Computed values

Crystal & System & Functional & Remark & Result \\
\hline
HfO$_2$ (polar orthorhombic, No. 29) doped with Al and Ta on 6.25% and 6.25% of the cation sites respectively & fully relaxed, one Hf$_{28}$Al$_2$Ta$_2$O$_{64}$ special quasirandom structure (SQS), single-domain, x_1 along the long axis and x_3 along P, with P referenced to fluorite & DFT (LDA) & not checked against measurements & piezoelectric coefficient e$_{33}$ -1.58 C/m²; piezoelectric coefficient e$_{31}$ -1.84 C/m²; piezoelectric coefficient e$_{32}$ -1.53 C/m²; piezoelectric coefficient e$_{15}$ -0.29 C/m²; piezoelectric coefficient e$_{24}$ 0.74 C/m² \\
polar orthorhombic ZrO$_2$ with both Sn substitution (6.25% of cation sites) and uncompensated O-site vacancies (3.12% of O sites) & fully relaxed, one Zr$_{30}$Sn$_2$O$_{62}$ special quasirandom structure (SQS), single-domain, x_1 along the long axis and x_3 along P, with P referenced to fluorite & r²SCAN+rVV10 & not checked against measurements & piezoelectric coefficient e$_{33}$ -1.38 C/m²; piezoelectric coefficient e$_{31}$ -1.82 C/m²; piezoelectric coefficient e$_{32}$ -2.12 C/m²; piezoelectric coefficient e$_{15}$ -0.34 C/m²; piezoelectric coefficient e$_{24}$ 0.68 C/m² \\
HfO$_2$ (polar orthorhombic, No. 29) doped with Y and Ta on 3.12% and 3.12% of the cation sites respectively & fully relaxed, one Hf$_{30}$YTaO$_{64}$ special quasirandom structure (SQS), single-domain, x_1 along the long axis and x_3 along P, with P referenced to fluorite & DFT-HSE06 & not checked against measurements & piezoelectric coefficient e$_{33}$ -1.32 C/m²; piezoelectric coefficient e$_{31}$ -1.97 C/m²; piezoelectric coefficient e$_{32}$ -1.43 C/m²; piezoelectric coefficient e$_{15}$ -0.32 C/m²; piezoelectric coefficient e$_{24}$ 0.55 C/m² \\
Pca2₁ Hf$_{0.5}$Zr$_{0.5}$O$_2$ with 6.25% Ca on cation sites, compensated by vacancies on 3.12% of O sites & single-domain (111) epitaxial film at +2% in-plane biaxial strain, single Hf$_{15}$Zr$_{15}$Ca$_2$O$_{62}$ SQS, 1 ∥ long axis, 3 ∥ polarization defined relative to the fluorite phase & DFT-r2SCAN & not checked against measurements & piezoelectric coefficient e$_{33}$ -0.85 C/m²; piezoelectric coefficient e$_{31}$ -1.80 C/m²; piezoelectric coefficient e$_{32}$ -1.77 C/m²; piezoelectric coefficient e$_{15}$ -0.23 C/m²; piezoelectric coefficient e$_{24}$ 0.72 C/m² \\
wurtzite GaN alloyed with Gd at 50% of the cation sites & no applied stress, one SQS realization with cell contents Ga$_{24}$Gd$_{24}$N$_{48}$, uniformly poled (one domain) & DFT-PBEsol & not checked against measurements & piezoelectric coefficient e$_{33}$ 2.23 C/m²; piezoelectric coefficient e$_{31}$ -0.62 C/m²; piezoelectric coefficient e$_{15}$ -0.19 C/m²; e$_{31}$,f -2.12 C/m² \\
wurtzite AlN with Ga on 16.7% of the cation sites and Lu on 16.7% of the cation sites & stress-free, one quasi-random Al32Ga8Lu8N48 cell, single domain & DFT-HSE06 & not checked against measurements & piezoelectric coefficient e$_{33}$ 1.71 C/m²; piezoelectric coefficient e$_{31}$ -0.62 C/m²; piezoelectric coefficient e$_{15}$ -0.32 C/m²; e$_{31}$,f -1.31 C/m² \\
wurtzite GaN alloyed with Y at 16.7% of the cation sites & film orientation (0001), -3% biaxial strain, single quasi-random Ga$_{40}$Y$_8$N$_{48}$ supercell, mono-domain & DFT (LDA) & not checked against measurements & piezoelectric coefficient e$_{33}$ 0.71 C/m²; piezoelectric coefficient e$_{31}$ -0.75 C/m²; piezoelectric coefficient e$_{15}$ -0.60 C/m²; e$_{31}$,f -1.02 C/m² \\
polar orthorhombic (Pca21) Hf0.5Zr0.5O2 with Al on 12.5% of the cation sites and Nb on 12.5% of the cation sites & stress-free, one quasi-random Hf12Zr12Al4Nb4O64 cell, single domain, axis 1 the long one and 3 along the polarization as counted from fluorite & DFT (LDA) & not checked against measurements; functionals disagree widely & piezoelectric coefficient e$_{33}$ -1.58 C/m² \\
Pca2₁ Hf$_{0.5}$Zr$_{0.5}$O$_2$ with 6.25% Y on cation sites, compensated by vacancies on 1.56% of O sites & single-domain (001) epitaxial film at -1% in-plane biaxial strain, single Hf$_{15}$Zr$_{15}$Y$_2$O$_{63}$ SQS, 1 ∥ long axis, 3 ∥ polarization defined relative to the fluorite phase & DFT (LDA) & not checked against measurements & piezoelectric coefficient e$_{33}$ -1.28 C/m²; piezoelectric coefficient e$_{31}$ -0.56 C/m²; piezoelectric coefficient e$_{32}$ -1.50 C/m²; piezoelectric coefficient e$_{15}$ 0.00 C/m²; piezoelectric coefficient e$_{24}$ 0.80 C/m² \\
wurtzite GaN with B on 16.7% of the cation sites & (0001) film at +2% biaxial strain, one quasi-random Ga40B8N48 cell, single domain & DFT-r2SCAN & not checked against measurements & piezoelectric coefficient e$_{33}$ 0.88 C/m²; piezoelectric coefficient e$_{31}$ -0.07 C/m²; piezoelectric coefficient e$_{15}$ -0.06 C/m²; e$_{31}$,f -0.28 C/m² \\
Pca2₁ Hf$_{0.5}$Zr$_{0.5}$O$_2$ with 6.25% Mn on cation sites, compensated by vacancies on 3.12% of O sites & fully relaxed, one Hf$_{15}$Zr$_{15}$Mn$_2$O$_{62}$ special quasirandom structure (SQS), single-domain, x_1 along the long axis and x_3 along P, with P referenced to fluorite & DFT-r2SCAN & not checked against measurements & piezoelectric coefficient e$_{33}$ -1.03 C/m²; piezoelectric coefficient e$_{31}$ -1.47 C/m²; piezoelectric coefficient e$_{32}$ -1.50 C/m²; piezoelectric coefficient e$_{15}$ -0.21 C/m²; piezoelectric coefficient e$_{24}$ 0.59 C/m² \\
Pca2₁ ZrO$_2$ with 6.25% La on cation sites, compensated by vacancies on 1.56% of O sites & single-domain (111) epitaxial film at -1% in-plane biaxial strain, single Zr$_{30}$La$_2$O$_{63}$ SQS, 1 ∥ long axis, 3 ∥ polarization defined relative to the fluorite phase & r²SCAN+rVV10 & not checked against measurements & piezoelectric coefficient e$_{33}$ -1.84 C/m²; piezoelectric coefficient e$_{31}$ -1.37 C/m²; piezoelectric coefficient e$_{32}$ -1.93 C/m²; piezoelectric coefficient e$_{15}$ -0.29 C/m²; piezoelectric coefficient e$_{24}$ 0.70 C/m² \\
Pca2₁ Hf$_{0.5}$Zr$_{0.5}$O$_2$ with 6.25% Ga on cation sites, compensated by vacancies on 1.56% of O sites & single-domain (001) epitaxial film at +2% in-plane biaxial strain, single Hf$_{15}$Zr$_{15}$Ga$_2$O$_{63}$ SQS, 1 ∥ long axis, 3 ∥ polarization defined relative to the fluorite phase & DFT-r2SCAN & not checked against measurements & piezoelectric coefficient e$_{33}$ -1.92 C/m²; piezoelectric coefficient e$_{31}$ -3.35 C/m²; piezoelectric coefficient e$_{32}$ -1.92 C/m²; piezoelectric coefficient e$_{15}$ -0.67 C/m²; piezoelectric coefficient e$_{24}$ 0.59 C/m² \\
Ga-Gd co-doped wurtzite AlN with 16.7% Ga and 16.7% Gd on the cation sites & no applied stress, one SQS realization with cell contents Al$_{32}$Ga$_8$Gd$_8$N$_{48}$, uniformly poled (one domain) & DFT-HSE06 & not checked against measurements & piezoelectric coefficient e$_{33}$ 1.51 C/m²; piezoelectric coefficient e$_{31}$ -0.59 C/m²; piezoelectric coefficient e$_{15}$ -0.38 C/m²; e$_{31}$,f -1.16 C/m² \\
ZrO$_2$ (polar orthorhombic, No. 29) doped with La and W on 6.25% and 3.12% of the cation sites respectively & fully relaxed, one Zr$_{29}$La$_2$WO$_{64}$ special quasirandom structure (SQS), single-domain, x_1 along the long axis and x_3 along P, with P referenced to fluorite & r²SCAN+rVV10 & not checked against measurements & piezoelectric coefficient e$_{33}$ -1.99 C/m²; piezoelectric coefficient e$_{31}$ -2.24 C/m²; piezoelectric coefficient e$_{32}$ -1.99 C/m²; piezoelectric coefficient e$_{15}$ -0.30 C/m²; piezoelectric coefficient e$_{24}$ 0.71 C/m² \\
wurtzite GaN alloyed with Yb at 25% of the cation sites & no applied stress, one SQS realization with cell contents Ga$_{36}$Yb$_{12}$N$_{48}$, uniformly poled (one domain) & DFT-HSE06 & not checked against measurements & piezoelectric coefficient e$_{33}$ 1.55 C/m²; piezoelectric coefficient e$_{31}$ -0.56 C/m²; piezoelectric coefficient e$_{15}$ -0.29 C/m²; e$_{31}$,f -1.27 C/m² \\